Computed values

Q: What does RPBE//r²SCAN+rVV10 give for the removal of one surface atom as SCl2(g) on single-layer MoS2 after substitution of 1.4 S/nm² by Cl (simulation cell with a 1.40 nm² cross-section parallel to the surface) (remark: not checked against measurements; an upper bound)?
A: The E_rem, lowest value among the sites found, any ligands sourced from the surface is 4.68 eV.

Task: estimate the ωB97M-V/SMD//B3LYP-D4 result for the cleavage of the Ge–O bond by HCl in water for the Ge(OH)3-OSi(OH)3 cluster model of oxidized SiGe (explicit solvation by 3 extra waters, 1 molar etchant in preassociated form, associative channel) (remark: this method missed its lab check).
Answer: E_elec(RC) rel. to isolated reactants -68.6 kJ/mol, electronic energy ΔE of the first TS (formation of the germanium-chlorine bond) with the isolated reactants as zero -63.6 kJ/mol, electronic energy change from the separated reactants to the first intermediate (adduct) -63.4 kJ/mol, ΔE_elec of the H-transfer transition state TS2 vs. separated reactants -42.1 kJ/mol, electronic energy change on forming the second intermediate (an adduct) from the isolated reactants -46.2 kJ/mol and electronic energy ΔE of the third TS (rupture of the Ge–O bond) measured from the isolated reactants -38.2 kJ/mol

Q: What does ωB97M-V/SMD//B3LYP-D4 give for the intermediate in the aqueous cleavage of the Sb-O bond of Sb(OH)2-OSb(OH)2 (a cluster model of the native oxide of a III-V compound of Sb) by OH⁻ (3 further explicit waters, etchant at 1 mol/L, associative path; at this point: adduct)?
A: The Wiberg bond order (WBO) of the antimony–oxygen bond to the leaving group is 0.67, the intrinsic atomic orbital partial charge on the central antimony atom is 1.53 e and the q_IAO(leaving O) is -1.03 e.

Task: estimate the DD-PBE0 on HSE06 geometries result for a carbon atom occupying an aluminum lattice site in alpha-Al2O3 (R-3c) (charge +3, spin 1, about C1 symmetry, nucleus: Al with 6 O at 1.83 to 1.99 Å, 1.85 Å from the atom with the most spin).
Answer: Voronoi spin population of the atom -0.009 electrons

Q: What does r²SCAN+rVV10//rev-vdW-DF2 give for Mo(cyclo[CCHCHCHCH])Cp adsorbed on Si-terminated tetragonal MoSi2(112) (remark: the same calculation in rev-vdW-DF2 missed its lab check; some starts fell apart, so it may be short-lived)?
A: The formation energy (reference species: Mo(s), CH4(g), H2(g)) is 11.04 eV.

Task: estimate the r²SCAN+rVV10 result for the reaction As (adatom) + Si (top layer) → As (top layer) + Si (adatom) (an adatom's exchange into the top layer) on clean Si(001)-2×1, strained by +1.5% in its plane (2.44 nm² cell) (remark: not checked against measurements; a bare dimer is flat rather than buckled in some state; a structure isn't fully relaxed; on this stretched face a flat dimer may be lower; the path was followed in a higher electronic state).
Answer: reaction barrier 1.15 eV and reverse activation energy from an intermediate 1.52 eV

Task: estimate the rev-vdW-DF2 result for an α-In2Se3/α-In2Se3 bilayer (top layer fourfold side up, bottom layer fourfold side down, stacking AbBcA BaCcB) (biaxial strain of -4%, stacking sequence read from the bottom up, capital letters denote anions) (remark: not checked against measurements; a layer's own planes slip at some shifts, so it may keep its form only by symmetry; sensitive to the choice of valence shells).
Answer: spacing of the atomic planes bounding the van der Waals gap 3.022 Å

Task: estimate the LAK on r²SCAN geometries result for an In atom (neighbours O at 2.10, 2.19, 2.24, 2.26 and 2.60 Å; nearest metal Ga at 2.99 Å; 2.18 Å from the defect) at an O vacancy holding one H (charge 0; as H on metal; the missing O was bonded to 1 In and 3 Ga; nearest metals Ga at 1.7 Å, In at 2.2 Å, Ga at 2.3 Å, Ga at 2.4 Å and Ga at 3.0 Å) in amorphous In-Ga-Zn oxide (In:Ga:Zn = 1:3:2) (remark: not checked against measurements; a learned potential made the glass; the isotropic part lacks core polarization; this form is never the stable one in HSE06).
Answer: ¹¹⁵In hyperfine tensor average (Axx + Ayy + Azz)/3 1475 MHz, smallest-magnitude principal value of the ¹¹⁵In hyperfine tensor 1412 MHz, ¹¹⁵In HFCC (intermediate-magnitude principal component) 1415 MHz and strongest principal hyperfine coupling to the indium-115 nucleus 1598 MHz

Task: estimate the rev-vdW-DF2 result for additional H adatom on Mo(110) already carrying 11.4 H atoms/nm² (1.75 nm² of surface per periodic cell).
Answer: Bader charge on the adsorbate (net) -0.43 e, adsorption-induced work function change 0.00 eV and maximum harmonic vibrational wavenumber of the adsorbate 1235 1/cm

Task: estimate the r²SCAN+rVV10 result for one H2 molecule in hydrogenated amorphous silicon, with 10% H (modelled as H12Si108) (remark: not checked against measurements; a learned potential made the glass; for the intact gas, which may also react with the glass; in some cells the gas only turns or shifts at the saddle, or the barrier is only a lower bound for its path).
Answer: median percolation barrier for permeation through 5 glass cells, each measured from the free gas 1.41 eV, permeation barrier height ΔE‡ + ΔZPE (highest point of the easiest path through the glass minus the free gas, median of 5 cells) 1.49 eV, median diffusion barrier over 5 cells (highest point on the lowest-barrier path through the glass, relative to the lowest-energy site) 1.25 eV and ZPE-corrected Ea for diffusion (energy maximum on the lowest-barrier route through the amorphous solid, relative to the deepest site, median of 5 cells) 1.27 eV

Task: estimate the r²SCAN+rVV10 result for a rutile-based superlattice of TiO2 and SnO2 layered parallel to the (100) plane (5 cation layers alternating with 1, no applied stress, P2/m space group) (remark: not checked against measurements; the rutile cell can't hold a distortion that may lower it).
Answer: effective co-ordination number of tin 6, largest deviation of Sn from its ideal lattice site 0.00 Å and largest deviation of O from its ideal lattice site 0.10 Å

Q: What does transition-state theory on rev-vdW-DF2//r²SCAN+rVV10 give for the reaction N-H* + SiH3(NMe2) → N-SiH3* + HNMe2 (first ligand exchange) on β-Si3N4(0001) (NH2: 6.0/nm², NH: 6.0/nm²) (calculated in a cell of 1.50 square nanometers) (remark: r2SCAN+rVV10 missed its lab check on barriers)?
A: The log_10 k(300 °C) for barrier crossing by the adsorbed reactant (k in s⁻¹) is 3.0 and the log_10 k(400 °C) for barrier crossing by the adsorbed reactant (k in s⁻¹) is 4.3.

Q: What does PBEsol on rescaled r²SCAN geometries give for the Co_Al + O_i defect complex in cubic Al (Fm-3m) (108-site supercell, pair distance 2.10 Å, no shared host neighbors, O coordinated to 3 Al) (remark: not checked against measurements; takes r2SCAN's k-mesh correction, which is too large for this functional; too high if the lone guest has a lower state with a moment)?
A: The binding energy (positive for attraction) is -0.332 eV.

Q: What does r²SCAN+rVV10 give for the etch step (*O)TiF3 + HF(g) + H2O(g) → *OH + H2O(g) + TiF4(g) (HF breaking the last Ti-O back bond, with H2O as the proton's relay; once the site has reacted with 2 HF; Ti in place of the reacting Si atom; the site also has a dative bond to *OH) on α-cristobalite SiO2(101) with 4.9 single silanols per nm² (1.63 nm² cell)?
A: The theoretical electronic gap of the starting thin slab model, counting surface states is 4.39 eV and the theoretical post-step slab gap (thin slab, incl. surface states, free of gaseous products) is 6.44 eV.

Q: What does transition-state theory on r²SCAN+rVV10 give for RuO4 adsorbed on a full inhibitor layer of hexanethiol (bound by HexSH → C6H13S* + ½ H2; 5.7 per nm²), less one molecule per cell, on clean (0001) facet of Ru (cell footprint 1.57 nm²) (remark: not checked against measurements; with estimated vibrations)?
A: The Arrhenius desorption activation energy of the intact molecule at 250 °C is 4.21 eV, the log10(A_des / s⁻¹) for molecular desorption at 250 °C is 17.7, the log10 of the molecular desorption rate constant in s⁻¹ at 150 °C is -32.5, the log10 of the molecular desorption rate constant in s⁻¹ at 250 °C is -22.9 and the log10 of the molecular desorption rate constant in s⁻¹ at 350 °C is -16.4.

Q: What does r2SCAN meta-GGA give for S-doped Σ9 (114)[1-10] symmetric tilt grain boundary of fcc Rh (solute coverage of one atom per 1.23 nm²) (remark: only its sign was checked against measurements; the host has moments that may be an artifact; the fracture surfaces are metastable)?
A: The change in ideal work of separation per segregant atom, Rice-Wang thermodynamic model, segregant remaining at its as-fractured site (negative if embrittling) is -1.89 eV and the W_sep(segregated) − W_sep(clean), as-cleaved solute position is -0.25 J/m^2.

Task: estimate the RPBE result for diffusion of the Cu_W-Vac_W complex in W (path: the lowest for long-range travel) (remark: the same calculation in PBEsol missed its lab check).
Answer: migration volume (positive if pressure raises the barrier) 0.2 Å^3, lowest slope of migration energy vs. tensile biaxial strain in the (110) plane among hop orientations -55 meV/%, strain derivative of the migration barrier for biaxial strain in the (110) plane (tensile positive), maximum over orientations 41 meV/%, min. dE_m/dε over orientations (uniaxial stress ∥ [100], tensile ε > 0) -10 meV/% and upper limit over orientations of the slope of hopping barrier versus tensile strain, uniaxial loading along [100] 3 meV/%

Q: What does ωB97M(2)//PBE0-D3(BJ) give for the gas-phase reaction Nb(NtBu)(NEt2)3 + HF → Nb(NtBu)F(NEt2)2 + HNEt2 (remark: not checked against measurements; the reactants first form a complex; the barrier from the reactants' complex may be much higher)?
A: The HTS − ΣH(separated reactants) at 298 K, one step is -38.4 kJ/mol.

Task: estimate the optB88-vdW//rev-vdW-DF2 result for Si2H6 adsorbed on the Cu(111) surface (remark: the same calculation in rev-vdW-DF2 missed its lab check; an adsorbate has partly split).
Answer: adsorption energy ΔE_ads (exothermic negative) -0.82 eV and ΔEf [SiH4(g)/H2(g) reference] -0.69 eV

Q: What does HSE06 on r²SCAN geometries give for an O atom (neighbours Ga at 1.85 Å (which has 3 O), Ga at 1.86 Å (5 O), Zn at 2.00 Å (4 O); 2.99 Å from the defect) at an O vacancy (charge +1; the missing O was bonded to 1 In and 2 Ga; nearest metals Ga at 1.7 Å, In at 2.2 Å, Ga at 2.5 Å, Zn at 3.0 Å and Ga at 3.5 Å) in low-density a-InGaZnO4 model with ρ = 5.53 g·cm⁻³ (remark: not checked against measurements; a learned potential made the glass; it may ionize in a larger cell; this form is never the stable one in HSE06)?
A: The isotropic hyperfine interaction constant of the ¹⁷O nucleus is -50.3 MHz, the ¹⁷O hyperfine coupling Axx (smallest-magnitude principal value) is -39.3 MHz, the ¹⁷O hyperfine tensor eigenvalue of second-largest magnitude is -39.7 MHz and the largest-magnitude principal value of the ¹⁷O hyperfine tensor is -71.9 MHz.

Task: estimate the DD-r²SCAN result for a hafnium vacancy defect in orthorhombic HfO2 (Pca21) (spin magnetic moments of 1 and 0 μB in charge states -3 and -4, respectively, metastable in charge state -4) (remark: one charge is never the lowest (negative U)).
Answer: mass-weighted atomic displacement between the relaxed -3 and -4 charge states 3.70 amu^½ Å and largest atom displacement on changing charge state, -3/-4 0.27 Å

Task: estimate the rev-vdW-DF2 result for OH adsorbed on Al/Sc-terminated Al3Sc(111).
Answer: Bader charge on the adsorbate (net) -0.94 e, ΔΦ (after minus before adsorption) at one adsorbate per 1.16 nm² -0.39 eV and maximum harmonic vibrational wavenumber of the adsorbate 3597 1/cm

Q: What does ωB97M-V/C-PCM//B3LYP-D4 give for the aqueous cleavage of the Ge-N bond of Ge(OH)3-NHGeH3 (a cluster model of germanium oxynitride) by HF2⁻ (3 further explicit waters, etchant at 1 mol/L, associative path) (remark: this method missed its lab check)?
A: The reactant-complex free energy at 25 °C, referenced to the free reactants is 25.8 kJ/mol, the activation free energy from the separated reactants to the first transition state (Ge–F bond formation) at 25 °C is 34.7 kJ/mol, the Gibbs free energy of the first intermediate (adduct) relative to the separated reactants at 25 °C is -9.9 kJ/mol, the free energy of the second transition state (formation of the Ge–F bond) relative to the isolated reactants at 25 °C is 16.0 kJ/mol, the free energy of intermediate 2 (an adduct) with respect to the isolated reactants at 25 °C is -16.2 kJ/mol and the Gibbs energy ΔG of the Ge–N bond-breaking transition state TS3 at 25 °C referenced to infinitely separated reactants is 9.6 kJ/mol.

Q: What does harmonic free energies on optB88-vdW//rev-vdW-DF2 give for Cl-covered HfN(100) surface with Hf/N termination (atomic Cl adlayer) (1.03 nm² of surface per periodic cell) (remark: not checked against measurements; rough, and ignores reactions)?
A: The equilibrium adlayer density at 200 °C in 10 Pa Cl2 is 9.7 per nm², the equilibrium adlayer density at 300 °C in 10 Pa Cl2 is 9.7 per nm² and the equilibrium adlayer density at 400 °C in 10 Pa Cl2 is 9.7 per nm².

Task: estimate the r²SCAN+rVV10 result for wurtzite AlN with Sc on 50% of the cation sites, with the dopants filling whole columns along c (stress-free, Al24Sc24N48 cell, single domain).
Answer: C11 289 GPa, C12 164 GPa, C13 140 GPa, C33 136 GPa and C44 111 GPa

Q: What does DFT-LDA give for a parallel bilayer of GaSe in AbbA AbbA stacking (site order: bottom to top, uppercase = anion) (remark: not checked against measurements)?
A: The relative energy with respect to AbbA BccB stacking is 58.01 meV per unit cell and the spacing of the atomic planes bounding the van der Waals gap is 3.832 Å.

Q: What does DFT (PBEsol) give for a cobalt atom occupying a nickel lattice site in MnP-type NiSi (Pnma) (remark: not checked against measurements)?
A: The relaxation volume ΔV_rel is -0.7 Å^3, the slope of the defect formation energy versus biaxial strain in the (001) plane (tensile positive) is 34 meV/% and the formation energy change per unit tensile strain under [100] uniaxial stress is 2 meV/%.

Q: What does vdW-DF2 give for SiF4 on the bare TiN(100) surface (molecularly adsorbed at 0.86 per nm²)?
A: The shortest Si_ads–N_surf bond distance is 1.72 Å.

Task: estimate the HSE06 hybrid DFT result for a silicon vacancy defect in zircon-type HfO4Si (charge -1, spin 1/2, about C1 symmetry, nucleus: Hf with 8 O at 1.95 to 2.36 Å, 4.26 Å from the atom with the most spin).
Answer: Voronoi spin population of the atom 0.002 electrons and Nd↑ − Nd↓ in the atom's PAW sphere 0.002 electrons

Q: What does binary-encounter-Bethe (BEB) theory on Hartree-Fock orbitals with an ωB97M-V threshold give for gaseous Te(vinyl) (name: vinyltellurium) (remark: not checked against measurements)?
A: The peak electron-impact TICS is 10.1 Å² and the incident electron energy at maximum ionization cross section is 59 eV.

Q: What does a collision-limit estimate on r²SCAN-D4//PBE0-D3(BJ) give for the gas-phase reaction Cr(mmp)3 → Cr(mmp)2 + mmp (mmp: 1-methoxy-2-methyl-2-propoxo) (remark: not checked against measurements)?
A: The log10 of the upper-bound first-order rate constant (s⁻¹) in the high-pressure limit at 200 °C is -13.7, the log10 of the upper-bound first-order rate constant (s⁻¹) in the high-pressure limit at 300 °C is -7.5 and the log10 of the upper-bound first-order rate constant (s⁻¹) in the high-pressure limit at 400 °C is -3.1.

Q: What does r²SCAN+rVV10 give for the etch step (*NH)2(*O)Si(OH) + HCl(g) → (*NH)2(*O)SiCl + H2O(g) (HCl replacing OH) on non-crystalline Si2N2O with functional groups at areal densities of 1.7 nm⁻² (NH2), 3.4 nm⁻² (OH) and 3.4 nm⁻² (NH) (fourfold-coordinated Si, initially 1.62/1.66 Å from its O neighbors and 1.70/1.73 Å from its N neighbors, 1.62 Å bond dissociates, 1.18 nm² simulation cell) (remark: its edge-sharing tetrahedra may be unusually reactive; one patch of a glass that a learned potential made; one site of one small amorphous model; the surface is metastable, as it has a lower form)?
A: The r(Si–Cl) (newly formed bond, product) is 2.05 Å.